compound, space group, system, method, remark, result
Sn adatom on θ-TaN(0001) with 1 ML NH at the next N sites, -, -, rev-vdW-DF2, an idealized termination, "d_min(adatom–N) at the lowest-energy adsorption site 2.19 Å; height h at the preferred adsorption site, above the top atom of the clean surface 0.56 Å; Bader charge at the most stable site 1.11 e; adatom local spin magnetic moment, magnitude, by Hirshfeld analysis at the energetically most favourable site 0.00 Bohr magnetons"
4H-SiC with SiO2 films on its polar faces, -, O atom (bonded to 2 Si at 1.60 to 1.76 Å with an angle of 116°; 2.9 Å from the defect's centre; 0.4 Å into the amorphous SiO2 from the interface at the C face (000-1) of 4H-SiC) at a Si vacancy (charge -1; spin moment 1 μB; 1.4 Å into the 4H-SiC from the interface at the C face (000-1) of 4H-SiC) in a stack, PBEsol ΔSCF on HSE06 geometries, atoms' shifts narrowly missed their lab check; one small model of the interface; the mean of any spin-split line; atoms move off their sites, O 1s binding energy shift relative to the average inside the defect-free amorphous SiO2 -2.15 eV
"parallel bilayer MoSi2N4 sliding AbBcBbA BcCaCcB → AbBcBbA CaAbAaC (sites lettered from the bottom, anions in capitals)", -, "compressed along the stacking direction at 1 GPa, stacking written bottom first, anions in caps", DFT (LDA), not checked against measurements, lattice constant a (taken from the isolated layer and kept fixed) 2.878 Å; change in electrostatic potential difference across the slab (vacuum above minus vacuum below) -356.7 mV; 2D switchable OOP polarization (half the absolute change in dipole moment per area) 1.579 pC/m; interlayer slip barrier 14.04 meV per unit cell; E_barrier/A for interlayer sliding 1.956 meV/Å^2; interlayer shear strength 591 MPa
β-Ga2O3, C2/m, "Fe on Ga's site next to Zn on Ga's site, charge +1, spin 3/2, on the Ga site with 4 O at a mean 1.84 Å and the Ga site with 6 O at a mean 2.00 Å, about C1 symmetry, nucleus: O with 1 Fe at 1.86 Å and 2 Ga at 1.89 Å, 1.86 Å from the atom with the most spin", DFT-HSE06, the ground state is unsure, isotropic ¹⁷O hyperfine constant A_iso -6.30 MHz; ¹⁷O dipolar hyperfine coupling T (A∥ = a_iso + 2T) -4.52 MHz; ¹⁷O NQCC 7.30 MHz; asymmetry parameter η 0.76; net spin within the atom's Voronoi cell 0.027 electrons; s-projected spin magnetization within the atom's PAW sphere 0.002 electrons
Si-O bond cleavage in Si(C(CH3)3)(OH)2-OSiH3 by HF2⁻ in aqueous solution (low-k film or silane monolayer cluster model), -, "1 M etchant, 3 more waters treated explicitly, associative channel", r²SCAN-D4/SMD//B3LYP-D4, this method missed its lab check, "ΔG(separated reactants → reactant complex) at 25 °C 7.6 kJ mol⁻¹; free energy of the Si–F bond-forming transition state TS1 relative to the isolated reactants at 25 °C 66.1 kJ mol⁻¹; ΔG of the adduct intermediate with respect to the separate reactants at 25 °C 51.1 kJ mol⁻¹; ΔG‡ of the second TS (Si–O scission with H transfer, 25 °C) measured from the separated reactants 54.7 kJ mol⁻¹; ΔG of the product complex vs. separated reactants (25 °C) -2.5 kJ mol⁻¹"
wurtzite ZnO with Na on 25% of the cation sites and In on 25% of the cation sites, -, "stress-free, one quasi-random Zn24Na12In12O48 cell", DFT-HSE06, not checked against measurements; functionals disagree widely, kt2 (electromechanical coupling) 24.8 %
the gas-phase ligand exchange Ru(CH3)Cp(CO)2 + Al(CH3)3 → Ru(CH3)2(CO)2 + Al(CH3)2Cp, -, -, ωB97M-V//ωB97X-D3(BJ), not checked against measurements, enthalpy of the singlet transition state for step 1 of 2 relative to the separated reactants at 298 K 107.7 kJ mol⁻¹
monoclinic ZrO2, P21/c, "F on O's site next to Y on Zr's site, charge -1, spin 1/2, on the O site with 3 Zr at a mean 2.09 Å, about C1 symmetry, nucleus: Zr with 7 O at 2.06 to 2.25 Å, 3.4 Å from the atom with the most spin", DD-PBE0 on HSE06 geometries, -, net spin within the atom's Voronoi cell 0.035 electrons